Computed values

vdW-DF3-opt1 gives Ba<sub>2</sub>SrPbTe<sub>4</sub> in #10 (remark: doubtful) a mean electron effective mass of 0.39 m_e.

optPBE-vdW predicts that LiTiRuBi in #216 has a mean electron effective mass of 0.33 m_e.

DFT-PBEsol predicts that Ba<sub>4</sub>SbI<sub>5</sub> in #12 has a mean electron effective mass of 0.45 m_e.

DFT-PBEsol gives Zn<sub>4</sub>SeSPo<sub>2</sub> in #82 a mean electron effective mass of 0.04 m_e.

rVV10 gives KSnFI2 in P21/m (remark: doubtful) a mean electron effective mass of 0.64 m_e.

r2SCAN+D3(BJ) predicts that YInGe<sub>2</sub>O<sub>7</sub> in #5 has a mean electron effective mass of 0.36 m_e.

r2SCAN+SOC predicts that RbMgRhH<sub>6</sub> in #216 has a mean electron effective mass of 0.62 m_e.

rev-vdW-DF2 predicts that MgAl<sub>2</sub>Te<sub>4</sub> in #166 has a mean electron effective mass of 0.14 m_e.

DFT-PBEsol gives Li2CaMgBr6 in R3 a mean electron effective mass of 0.33 m_e.

DFT-PBEsol predicts that CaPbSe2 in R-3m has a mean electron effective mass of 0.20 m_e.

DFT-PBEsol gives Li<sub>4</sub>OCl<sub>2</sub> in #139 a mean electron effective mass of 0.52 m_e.

DFT-PBEsol gives ordered In<sub>0.375</sub>Ga<sub>0.625</sub>N in #156 a mean electron effective mass of 0.07 m_e.